Computed values

With LDA, we obtain for the MnAu2Ag6(100) surface (C2/m) (11.7 Å thin film) a work function of 4.56 eV.

With PBEsol, we obtain for the MgSc2In(110) surface (Pmmm) (10.3 Å thin film) a work function of 3.88 eV.

Calculations on the Cu3SbTe4(100) surface (I-42m) (9.0 Å thin film) with LDA yield a work function of 5.07 eV.

Calculations on the ZrTi2Ru3(110) surface (P4/mmm) (4.4 Å thin film) with PBEsol yield a work function of 4.30 eV.

With HSE06, we obtain for the Y2Rh2Zn(100) surface (Immm) (10.2 Å thin film) a work function of 3.38 eV.

With LDA, we obtain for an As-for-O substitution (As(O)) in a sheet of OsTlOCl4 (1 out of 4) a work function of 6.52 eV.

With PBEsol, we obtain for a slab model of the (110) surface of HfZrCSi (with a thickness of about 12 Å, orientation given in the ordered crystal's own axes) a work function of 4.63 eV.

With PBEsol, we obtain for the CaYPt4In2(11-20) surface (P-6m2) (6.8 Å thin film) a work function of 3.95 eV.

Calculations on the Zr2Ti4MoN7(100) surface (C2/m) (9.6 Å thin film) with MS0 yield a work function of 2.83 eV.

Calculations on the (100) surface of Mg2Sn5 (P4/mbm) (15.6 Å film) with r2SCAN yield a work function of 3.88 eV.

With r2SCAN, we obtain for the Nb2W6Mo3(110) surface (C2/m) (4.4 Å thin film) a work function of 4.28 eV.

Calculations on the (110) surface of Ti2Pd2GaSb (I-42d) (4.3 Å film) with N12 yield a work function of 3.78 eV.

Calculations on a nanosheet of KOsOCl4 (C2/m) (2-layer) with r2SCAN yield a work function of 6.97 eV.

With HSE06, we obtain for the CaAuAl(100) surface (P4/nmm) (19.3 Å thin film) a work function of 3.58 eV.

Calculations on the V4Rh(001) surface (C2/m) (13.1 Å thin film) with rev-vdW-DF2 yield a work function of 4.08 eV.

Calculations on a slab model of the (110) surface of CuAl5 (roughly 9 Å in thickness, a {111} face of the cubic parent, outermost aluminum substituted with magnesium) with HSE06 yield a work function of 3.74 eV.

With TASK, we obtain for the NbPt2(110) surface (I4/mmm) (7.2 Å thin film) a work function of 4.39 eV.

With PBEsol, we obtain for the Ba2CuO4(001) surface (I4/mmm) (19.1 Å thin film) a work function of 3.30 eV.

With HSE12s, we obtain for the (10-10) surface of Nb2IrCo3 (P63/mmc) (8.2 Å film) (remark: doubtful: the cells may be in different spin or electronic states, so their differences needn't come from the stated change) a work function of 4.13 eV.

With PBEsol, we obtain for the (11-20) surface of MgScIr2Ga2 (P-3m1) (4.3 Å film) a work function of 4.19 eV.

With PBEsol+D3(BJ), we obtain for the Mg2Cd3S5(11-20) surface (R-3m) (5.6 Å thin film) a work function of 4.61 eV.

With HSE06, we obtain for the (100) surface of Sr2IrO3 (Immm) (7.3 Å film) a work function of 2.14 eV.

With HSE06, we obtain for the EuFeO3(100) surface (Pnma) (8.0 Å thin film) (remark: not the ground state; doubtful: the run may have ended in a false, metastable or unconverged electronic or spin state) a work function of 4.79 eV.

With PBEsol, we obtain for the (0001) surface of VW8Mo4 (R-3m) (11.7 Å film) a work function of 4.09 eV.

With r2SCAN, we obtain for a (001) film of Mg4Y3Cu2 (about 8 Å thick (on the ordered crystal's own axes)) a work function of 3.23 eV.

With HISS, we obtain for the (110) surface of Zr (Fm-3m) (11.0 Å film) a work function of 3.13 eV. Experimentally, Zr (P63/mmc) has a work function of 4.21 eV (polycrystal, thermionic).

With HSE06, we obtain for the Ti5Nb(010) surface (Amm2) (9.8 Å thin film) a work function of 3.34 eV.

Calculations on the Zr4C3P(11-20) surface (R-3m) (6.7 Å thin film) with r2SCAN yield a work function of 3.30 eV.

Calculations on the YbGa2Al2(100) surface (I4/mmm) (8.3 Å thin film) with rVV10 yield a work function of 4.25 eV.

With r2SCAN, we obtain for the (101) surface of VMo4Ge3 (I4/mcm) (10.9 Å film) a work function of 4.35 eV.

With PBEsol, we obtain for the Sn4BiTe5(110) surface (I4/m) (21.1 Å thin film) a work function of 3.80 eV.

With PBEsol, we obtain for the (001) surface of FeB-type LaSi (Pnma) (9.0 Å film) a work function of 3.29 eV.